DFT results

CH2C(ads) → CHC(ads) + H(ads) on the Ru(10-11) surface / harmonic transition-state theory on rev-vdW-DF2 (remark: this method missed its lab check on barriers) / decadic logarithm of the forward rate coefficient in s⁻¹ at 200 °C 10.2 / decadic logarithm of the forward rate coefficient in s⁻¹ at 300 °C 10.7 / decadic logarithm of the forward rate coefficient in s⁻¹ at 400 °C 11.1 / log10 of the reverse rate constant in s⁻¹ at 300 °C, per site at unit coverages 6.9
Ni adatom on free-standing monolayer 2H-WS2 / r²SCAN+rVV10 (remark: not checked against measurements) / binding energy of the free neutral atom to the sheet (positive if bound) 2.99 eV
amorphous Al2O3 with 7.2 OH per nm², Mo(CO)6 adsorbed on a full inhibitor layer of ethanethiol (bound by EtSH + OH* → C2H5S* + H2O; 4.5 per nm²), 1.11 nm² cell / ωB97M-V//r²SCAN+rVV10 (remark: not checked against measurements; one patch of a glass that a learned potential made; the slab has a lower form) / energy change on adsorption of the intact molecule (negative if bound) -0.55 eV
In-Ga-Zn oxide (amorphous, 4:1:1 metal atomic ratio), O atom (bonded to 3 In; 3.18 Å from the defect) at an O vacancy (charge +2; the missing O was bonded to 4 In; nearest metals In at 2.2 Å, In at 2.2 Å, In at 2.7 Å, In at 3.4 Å and In at 3.7 Å) / HSE06 on r²SCAN geometries (remark: such values missed their lab check; a learned potential made the glass; includes a lasting rearrangement of the glass) / ¹⁷O QCC (C_Q) 5.07 MHz
low-cristobalite SiO2(101) (single-silanol coverage: 4.9 nm⁻²), band of the Hf-Cl stretch of Cl bonded to Hf (one mode per cell) at the reacting site after the step Hf-O-H* + HfCl4 → Hf-O-HfCl3* + HCl (earlier: HfCl4 binds at O-H and loses Cl as HCl, then H2O replaces the grafted group's Cl with OH, releasing HCl (three times)), A_cell = 1.6 nm² / r²SCAN+rVV10 (remark: not checked against measurements; the product may have lower forms; less sure, as it couples to atoms that were held) / IR intensity per cell with the field normal to the surface 0.4 km/mol
single Rh adatom at a close-packed step on Rh(100) / PBEsol / step-foot site energy referenced to the terrace -0.486 eV
a shorted capacitor of polar (Pca21) HfO2 (001) between W-ended WN(0001) electrodes, 8 cation planes thick, NiAs-type WN strained to fit the film, abrupt single-domain model, polarization counted from cubic fluorite / LDA on r²SCAN+rVV10 geometries (remark: the same calculation in r2SCAN+rVV10 missed its lab check; the electrode is strained by up to 6.7%; includes any change in the interface's bonding) / change in electron Schottky barrier height on polarization reversal (P away from minus toward the electrode) -0.39 eV
orthorhombic (oIII, Pca2_1) Hf0.5Zr0.5O2 with 3.12% of its oxygen sites left vacant without charge compensation, film orientation (111), biaxial strain 0%, alloy model: one Hf16Zr16O62 SQS, domain state: single, tensor axes: 1 = long axis, 3 = P direction from the fluorite reference / r2SCAN (remark: not checked against measurements) / C44 90 GPa / C55 89 GPa / C66 129 GPa